crystal & space group & case & theory & remark & result \\
\hline
single Sb atom adsorbed on clean InAs(110) & - & - & GGA-PBEsol & not checked against measurements & adatom binding energy relative to the free atom (negative = bound) -2.122 eV \\
OH-terminated m-ZrO$_{2}$(001) (7.5 bridging OH nm⁻²) & - & surface Zr atom (bonded to 6 O, and to N of the adsorbate; 1.0 Å below the adsorbate-free surface's top heavy atom) beside the adsorbed product of the step O-H* + ZrCp(NMe2)3 → O-Zr(C5H5)(NMe2)2* + HNMe2, surface coverage 0.93 nm⁻² & HSE06 ΔSCF on r²SCAN+rVV10 geometries & its lab check passed, but had no case like this; its calibration, in a metal, may not carry over; the product may have lower forms; less sure for a transition metal in a compound & Zr 3d5/2 core-level binding energy (CLBE, from the surface's pre-adsorption vacuum level, aligned to one measured peak) 186.60 eV \\
amorphous InGaZnO_x (In/Ga/Zn molar ratio 1/1/4) & - & random O atom, defect-free & r²SCAN with half a core hole & such values missed their lab check; a learned potential made the glass & 48-site average of the O K-shell photoabsorption threshold E$_{th}$ (0.25 Mb crossing, 1 eV smearing, calibrated to the experimental ZnO peak position) 532.01 eV; photon energy at which the O K-edge absorption cross-section rises to 0.25 Mb (lowest of 48 sites, 1 eV broadening, calibrated on the experimental ZnO peak) 531.02 eV; max E$_{onset}$ of the O K edge (48 sites, σ$_{abs}$ = 0.25 Mb, broadening 1 eV, aligned to exp. ZnO peak) 533.16 eV; 1σ spread in the O K-edge onset energy across 48 sites 0.45 eV; O K-edge absorption onset averaged over the 3 sites bonded to 2 Ga and 1 Zn (0.25 Mb threshold, 1 eV broadening, calibrated to the measured ZnO peak) 532.80 eV; O K-edge absorption onset averaged over the 11 sites bonded to 1 Ga and 2 Zn (0.25 Mb threshold, 1 eV broadening, calibrated to the measured ZnO peak) 532.13 eV \\
Ruddlesden-Popper-type Sr$_{5}$Ti$_{4}$O$_{13}$ with 1 La and 1 Al substituting for Sr and Ti, respectively, per 2 formula units & - & lowest-energy configuration located, stress-free cell, space-group symmetry C2, ideal RP axes chosen with a ≤ b & r²SCAN+rVV10 & this method missed its lab check; functionals disagree on whether it's polar; the cell is polar, so this may be a frozen ferroelectric's response & soft-mode frequency along the a axis 46 cm-1; soft-mode frequency (E ∥ b) 110 cm-1; c-axis soft-mode frequency 183 cm-1; Δε$_{soft}$/ε$_{ion}$ along a 0.11; relative contribution of the soft mode to the lattice dielectric constant along b 0.12; ratio of the soft-mode dielectric strength to the ionic permittivity along c 0.16 \\
amorphous InGaZnO_x (In/Ga/Zn molar ratio 1/1/2) & - & In atom (bonded to 4 O at 2.02 to 2.14 Å), sample 7, generated by quenching, no defect introduced & r²SCAN with semicore states & such values missed their lab check, which had only other elements; a learned potential made the glass & indium-115 quadrupolar coupling C_Q 244 MHz \\
monoclinic (P21/c) Hf0.25Zr0.75O2 with Mg on 6.25% of the cation sites and compensating vacancies on 3.12% of the O sites & - & stress-free, one quasi-random Zr23Hf7Mg2O62 cell & HSE & not checked against measurements & calculated bandgap energy (counting any defect levels) 5.2 eV \\
m-HfO$_{2}$ & - & $\mathrm{H_{i}}$–$\mathrm{Ta_{Hf}}$ pair, charge -1, spin 1/2, about C1 symmetry, nucleus: Hf with 7 O at 2.07 to 2.25 Å, 3.49 Å from the atom with the most spin & DD-PBE0 on HSE06 geometries & hardly checked against measurements for such a metal; the isotropic part lacks core polarization & isotropic hyperfine coupling constant of ¹⁷⁷Hf 8.86 MHz; ¹⁷⁷Hf dipolar HFC A$_{dip}$ (A∥ = A$_{iso}$ + 2A_dip) 0.23 MHz \\
hafnium zirconium oxide HfZrO$_{4}$ & Pc, no. 7 & $\mathrm{Ga_{Hf}}$–$\mathrm{F_{O}}$ pair, polar orthorhombic phase, Hf and Zr in alternate (001) planes, charge +1, spin 1/2, on the O site with 2 Hf and 1 Zr at a mean 2.11 Å, about C1 symmetry, nucleus: Ga with 5 O at 1.89 to 2.05 Å, part of the defect, 2.02 Å from the atom with the most spin & r²SCAN on HSE06 geometries & a lower, rearranged state exists; the isotropic part lacks core polarization; in a test radical the isotropic part was over 25% off the all-electron value & isotropic hyperfine parameter a(⁶⁹Ga) -75.3 MHz; anisotropic part (A∥ − a$_{iso}$)/2 of the ⁶⁹Ga hyperfine interaction -1.25 MHz \\
amorphous SiO$_{2}$ surface with 4.1 OH groups per nm² & - & band of the Si-O stretch of O bonded to Hf and Si (one mode per cell) at the reacting site before the step O-H* + O-HfCl3* → (O)2HfCl2* + HCl (earlier: HfCl4 binds at O-H and loses Cl as HCl), 1.5 nm² surface cell & r²SCAN+rVV10 & not checked against measurements; one small patch, and a learned potential made the glass & infrared intensity I$_{⊥}$ (per cell, field perpendicular to the surface plane) 330 km/mol \\
ZnInGaO4 & R3m & Sr on Ga's site, ordered model, charge -1, no free-carrier scattering, 1e20 defects/cm³ & HSE06 (partly with r²SCAN force constants) + T-matrix and Boltzmann transport & the same calculation in r2SCAN missed its lab check on dopants that give free carriers; the defect's scattering is probably a little low; the real, disordered material conducts heat much less well & lattice thermal conductivity perpendicular to the c axis at 300 K 21.2 W/(m K); lattice thermal conductivity along the c axis at 300 K 14.9 W/(m K) \\
bare (010) β-Ga$_{2}$O$_{3}$ & - & surface Ga atom (bonded to 3 O, and to Cl of the adsorbate; 0.2 Å below the adsorbate-free surface's top heavy atom; one of 2 alike) beside reacted BCl3 (split into BCl2 (on Ga and O) and Cl (on Ga)), surface coverage 0.73 nm⁻² & r²SCAN ΔSCF on r²SCAN+rVV10 geometries & its lab check passed, but had no case like this; the surface is metastable, as it has a lower form; other products may be lower & XPS chemical shift of Ga 2p3/2 from the substrate component 0.09 eV; initial-state contribution to the Ga 2p3/2 core-level shift relative to the substrate peak 0.17 eV; final-state term of ΔE$_{B}$(Ga 2p3/2) relative to the substrate peak -0.08 eV \\
reaction AlH$_{3}$(N(CH$_{3}$)$_{3}$)* → AlH$_{2}$(N(CH$_{3}$)$_{3}$)* + H* on Mo(110) precovered with 5.3 I per nm² & - & supercell area of 1.12 nm² & harmonic transition-state theory on rev-vdW-DF2 & this method missed its lab check on clean surfaces' barriers; it may split as it lands; may be too fast, as any rise to the separated fragments isn't counted & log10 of the rate constant of the forward reaction in s⁻¹ at 200 °C 11.3; log10 of the rate constant of the forward reaction in s⁻¹ at 300 °C 11.7; log10 of the rate constant of the forward reaction in s⁻¹ at 400 °C 12.0 \\
reaction TaHCp2* → TaCp2* + H* on N-terminated ε-TaN(10-11) & - & - & harmonic transition-state theory on r²SCAN+rVV10//rev-vdW-DF2 & the same calculation in rev-vdW-DF2 missed its lab check on barriers; an adsorbate's ring lies on the surface, and has nearly left its metal & log10 of the rate constant of the forward reaction in s⁻¹ at 200 °C 8.4; log10 of the rate constant of the forward reaction in s⁻¹ at 300 °C 9.3; log10 of the rate constant of the forward reaction in s⁻¹ at 400 °C 9.9 \\
(2×1)-reconstructed Si(100) surface with each dimer atom capped by a single Cl & - & etch step (*Si)2(*SiCl)SiCl → the surface without it + SiCl2(g) (SiCl2 leaving, with its neighbour's Cl; doped with As; As in place of a subsurface Si, two bonds from the site), cell area 1.18 nm² & r²SCAN+rVV10 & the saddle covers only part of the step; so low a frequency is only rough & TS imag. freq. (lower limit) 54 cm-1 \\
bare Ir(111) surface & - & C atom (in C8H20N2Si; bonded to N and 3 C; C-N 1.49 Å, C-C 1.53 Å) of reacted SiH2(NHtBu)2 (split into C8H20N2Si (on Ir) and 2 × H (on Ir)), surface coverage 0.63 nm⁻² & r²SCAN+rVV10 & other products may be lower & vertical position with respect to the top non-H surface atom prior to adsorption 4.1 Å \\
niobium arsenide NbAs & I4$_{1}$md, no. 109 & substrate-free layer, 0.68 nm thick, parallel to the (112) plane, [11$\bar{1}$] transport at 300 K, asymmetrically terminated film of 6 atomic planes, Nb-terminated top side decorated with ordered N adatoms at an areal density of 3.2 nm⁻² & r²SCAN & not checked against measurements; magnetic here, unlike the bulk, perhaps spuriously; functionals differ widely on its moments; very sensitive to the Fermi level & ballistic electrical conductance per unit transverse length 0.785 G₀/nm; ballistic Landauer conductance per cross-sectional area G/A 0.0895 ×10¹⁵ S/m²; ballistic conductance per unit area normalised by its bulk value 3.01; σ/σ$_{bulk}$ (same constant τ) 1.94; percentage of ballistic conductance carried by majority-spin electrons 53 % \\
Cu & Fm$\bar{3}$m, no. 225 & Be impurity & r²SCAN & this method missed its lab check on differences between solutes & equilibrium vacancy-mechanism diffusion activation energy Q, measured from its lowest-energy site 1.79 eV \\
pristine MgO(100) & - & etch step CF3I(g) → CF3 (on 2 Mg and 1 O) + I (on 2 Mg), with the surface's Mg-O parted (CF3I breaking its C-I bond), cell area 1.41 nm² & r²SCAN+rVV10 & - & energy of the highest occupied state of the initial slab, referenced to vacuum -5.46 eV; vacuum-aligned LUMO level of the starting slab -1.39 eV; out-of-plane dipole change per cell at the transition state (relative to the surface before reaction, positive outwards) -0.57 e Å \\
transition state of the gas-phase abstraction Mo((CH3)3CN)2(N(CH3)2)2 + CH3 → Mo((CH3)3CN)2(CH3NCH2)(N(CH3)2) + CH4 & - & doublet reaction channel & ωB97X-D3(BJ) & - & C···H separation in the bond undergoing cleavage 1.27 Å; Mayer bond index of the breaking C···H bond 0.62; length of the forming C–H bond 1.47 Å; C–H Mayer bond order (forming bond) 0.42 \\
Si₂Ge≡Ge• centre near the SiO$_{2}$/relaxed Si$_{0.25}$Ge$_{0.75}$(001) interface & - & 0.9 Å into the Si0.25Ge0.75 from interface 1, total charge 0, reaction: Ge• + HF → Ge-F + H & LC-ωPBE & one path at one site in one model; the released atom ends up bonded, not free; an end point may not be fully relaxed; the products have a lower arrangement; not checked against measurements & activation energy of the reverse reaction 1.17 eV; reaction energy ΔE$_{r}$ (E$_{FS}$ − E$_{IS}$) 0.45 eV \\
bare Rh(111) surface & - & surface Rh atom (bonded to 9 Rh, and to Cl of the adsorbate; level with the adsorbate-free surface's top heavy atom; one of 6 alike) beside intact adsorbed MoOCl4, surface coverage 1.01 nm⁻² & PBEsol ΔSCF on r²SCAN+rVV10 geometries & its lab check passed, but had no case like this; at best metastable, as a reacted form is lower & binding energy of the Rh 3d5/2 photoemission line (zero at the Fermi level, calibrated using one measured line) 306.87 eV; XPS chemical shift of Rh 3d5/2 from the substrate component -0.35 eV \\
amorphous ternary oxide containing gallium and zinc in a mole ratio of 5 to 1 & - & Ga atom (bonded to 4 O; 3.61 Å from the defect) at an O vacancy (charge +2; the missing O was bonded to 2 Ga and 1 Zn; nearest metals Ga at 1.6 Å, Ga at 2.4 Å, Zn at 2.8 Å, Ga at 3.4 Å and Ga at 3.6 Å) & LAK on r²SCAN geometries & such values missed their lab check; a learned potential made the glass & nuclear quadrupole coupling constant C_Q of ⁷¹Ga -11.2 MHz \\
the aqueous oxidation of the Ge-Si bond of GeH2(OH)-SiH3 (a cluster model of SiGe) by H2O2 with F⁻ & - & 3 further explicit waters, etchant at 1 mol/L, its parts already together, an alternative to the lowest path found, multistep oxidation & PBE0-D3(BJ)/SMD//B3LYP-D4 & this method missed its lab check; rough, as a constrained structure stands in for a saddle; ωB97M-V's barriers for Ge and SiGe are far above those from measured etch rates & overall free-energy barrier ΔG‡ (25 °C, largest climb from the reactants or any earlier minimum) 84.6 kJ mol⁻¹ \\
amorphous InGaZnO_x (In/Ga/Zn molar ratio 3/2/1) & - & O atom (bonded to 2 In and 2 Ga; to 2 In and 1 Ga without the defect; 3.30 Å from the defect) at an O vacancy holding one H (charge -1; as H on metal; the missing O was bonded to 2 In and 1 Ga; nearest metals In at 1.9 Å, In at 2.1 Å, Ga at 2.4 Å, Ga at 3.3 Å and Ga at 3.4 Å) & HSE06 on r²SCAN geometries & such values missed their lab check; a learned potential made the glass; it may ionize in a larger cell; metals trap two of the electrons, and in HSE06 such forms are almost never as stable as charge +1 & C_Q(¹⁷O) -2.72 MHz \\
amorphous In-Ga-Zn oxide (In:Ga:Zn = 1:4:1) & - & O atom (neighbours Ga at 1.81 Å (which has 4 O), Zn at 1.99 Å (4 O), In at 2.26 Å (5 O); 2.53 Å from the defect) at an O vacancy holding two H (charge 0; as two H on metals; the missing O was bonded to 1 In, 1 Ga and 1 Zn; nearest metals Zn at 2.1 Å, Ga at 2.2 Å, In at 2.6 Å, Ga at 2.8 Å and Zn at 3.1 Å) & HSE06 on r²SCAN geometries & such values missed their lab check; a learned potential made the glass & C_Q(¹⁷O) 4.05 MHz; asymmetry parameter of the nuclear quadrupole interaction 0.57 \\
zinc-blende GaAs & F-43m & interstitial As, net spin 1 μB at charge 0 and 0 μB at charge -1, in a metastable form at charge 0 & r²SCAN & this method missed its lab check & charge-state transition level (0/-) referenced to the VBM 0.71 eV; charge-state transition level (0/-) under the CBM 0.25 eV \\
aqueous MoO$_{2}$(OH)-OMoO$_{2}$OH + H$_{3}$PO$_{4}$ reaction (Mo–O cleavage, MoO$_{3}$ cluster model) & - & 4 added explicit waters, c(etchant) = 1 mol/L, via initial addition of the new group to the metal & r²SCAN-D4/SMD//B3LYP-D4 & this method missed its lab check; the change with temperature is unreliable; the metal has fewer neighbors than in many solids, so may react far more easily than its film; the metal may hold too few waters; ωB97M-V's barriers on metals are below measured ones; forms with a further bridge, which can be much lower, were left out & log10 of the per-bond transition state theory rate in s⁻¹ at 80 °C in 1 M etchant 6.8; log10 of the per-bond transition state theory rate in s⁻¹ at 160 °C in 1 M etchant 7.7 \\
interstitial Zr in amorphous Ta$_{4}$N & - & relaxed from the largest voids, site-averaged & RPBE on r²SCAN geometries & not checked against measurements; a learned potential made the glass & solution energy with bulk zirconium as the reference state 0.36 eV \\
3C-SiC & - & $\mathrm{H_{i}}$–$\mathrm{C_{Si}}$ pair, 3C polytype, charge +1, C3v symmetry, atom: the defect's C, with 3 C and 1 H as neighbours & r²SCAN & - & on-site force constant along the stiffest axis (all other atoms fixed) 28.1 eV/Å²; on-site force constant along the intermediate principal axis (all other atoms fixed) 28.1 eV/Å²; lowest eigenvalue of the single-atom Hessian (all other atoms frozen) 18.8 eV/Å² \\
breaking of the Si–N bond by two molecules of aqueous HF in a Si(NH$_{2}$)F$_{2}$-NHSiH$_{3}$ cluster representing silicon nitride & - & with 3 extra water molecules treated explicitly, 1 mol L⁻¹ preassembled etchant, via an associative pathway & LC-ωPBE-D3(BJ)/SMD//B3LYP-D4 & this method missed its lab check; the change with temperature is unreliable; probably overstates the barrier, as another protonated group would leave first; rough, as its top isn't a saddle; ωB97M-V's Si-N barriers are far below those from measured etch rates & base-10 logarithm of the per-bond Eyring rate in s⁻¹ at 80 °C and a pre-associated etchant concentration of 1 mol L⁻¹ 5.0 \\
amorphous ternary oxide containing gallium and zinc in a mole ratio of 1 to 5 & - & Zn atom (bonded to 4 O; 2.57 Å from the defect) at an O vacancy (charge +2; the missing O was bonded to 4 Zn; nearest metals Zn at 2.3 Å, Zn at 2.4 Å, Zn at 2.6 Å, Zn at 3.3 Å and Zn at 3.4 Å) & LAK on r²SCAN geometries & such values missed their lab check; a learned potential made the glass & ⁶⁷Zn quadrupolar coupling constant C_Q 35.6 MHz \\
polar orthorhombic (Pca21) ZrO2 with Nd on 6.25% of the cation sites and compensating vacancies on 1.56% of the O sites & - & (001) film at -2% biaxial strain, one quasi-random Zr30Nd2O63 cell, uniform polarization reversal through the tetragonal structure & GGA-PBEsol & the same calculation in r2SCAN+rVV10 missed its lab check; real films switch at far lower fields & intrinsic switching field from the maximum slope of the energy path, forward 7.5 MV/cm; intrinsic E$_{c}$ from the steepest slope of the path (backward) 3.9 MV/cm \\